First-principles data

Compound & System & Theory & Remark & Result \\
\hline
manganese impurity at the (10-12)[1-210] symmetric tilt boundary in hexagonal close-packed ruthenium & substitutional at the most compressed Ru site, one solute per 0.69 nm² & DFT-r2SCAN & this method missed its lab check & energy change on moving the solute from a substitutional site in bulk Ru to the segregation site -0.38 eV \\
Co at the Ru/TiN coincidence phase boundary, (0001) plane of Ru against the Ti-terminated (111) plane of TiN & areal solute density 1/1.01 nm⁻², commensurate 16:13 surface cells, θ = 13.9°, ε(TiN) = 0.3%, 0.3% & DFT-r2SCAN & not checked against measurements; an idealized interface, with no sites tried inside the TiN & lowest segregation energy, referenced to a substitutional site in bulk Ru (negative values favour segregation) -0.45 eV \\